1. Pt(111) without adsorbates, one impact of a neutral 14.3 eV Xe atom, impact at 45° to the surface normal on a slab at 0 K, incoming line at perpendicular distances of 0.88 and 1.29 Å from two uppermost Pt atoms, depth positive below the highest host atom and negative above: r2SCAN molecular dynamics (remark: one trajectory, not a mean) gain in potential energy (at 295.7 fs) 3.92 eV
2. p(2×2)-reconstructed clean Si(100) with buckled dimers, one impact of a neutral 50 eV Ar atom, incident along the normal, aimed at a point 0.1 Å from the middle of the widest gap between the top atoms, on a line that passes 2.00 Å from Si 1.4 Å below the top and 0.10 Å from Si 2.7 Å below the top, slab at 0 K, depths below the host's highest atom, negative above it: r2SCAN molecular dynamics (remark: one trajectory, not a mean) gain in potential energy (at 651.4 fs) 10.14 eV
3. W(100) without adsorbates, one impact of a neutral 15 eV He atom, 0° off-normal, 0 K slab, initial line of flight 0.90 Å from W in the top layer and 1.31 Å from W at z = 1.5 Å, depth z positive into the slab from the outermost host atom: r2SCAN molecular dynamics (remark: one trajectory, not a mean) gain in potential energy (at 81.8 fs) 0.61 eV
4. chlorine-terminated Si0.5Ge0.5 (100) in the 2×1 reconstruction with singly capped dimer atoms, one impact of a neutral 25 eV Ar atom, incidence along the surface normal, impact parameter 1.58 Å with respect to Cl at height 1.9 Å and 1.82 Å with respect to Si at depth 2.5 Å, surface temperature 0 K, depth counted downward from the top host atom: r2SCAN molecular dynamics (remark: the total energy wasn't well conserved; one trajectory, not a mean) gain in potential energy (at 394.2 fs) 9.75 eV, gain in potential energy (at 562.2 fs) 8.10 eV
5. rearranged NH2/NH-functionalized a-Si3N4 surface, recoil ejection of NH from the surface, COM kick to NH along the outward normal, E_recoil = 10.53 eV, 2 N-Si bonds to slab, group's N at depth 2.12 Å from topmost atom, A_cell = 1.16 nm², T = 0 K, one run: r2SCAN molecular dynamics (remark: a learned potential made the glass) gain in potential energy (at 4.76 fs) 1.75 eV, gain in potential energy (at 10.19 fs) 4.30 eV, gain in potential energy (at 16.77 fs) 6.04 eV, gain in potential energy (at 24.98 fs) 6.99 eV, gain in potential energy (at 33.95 fs) 7.35 eV, gain in potential energy (at 44.98 fs) 7.85 eV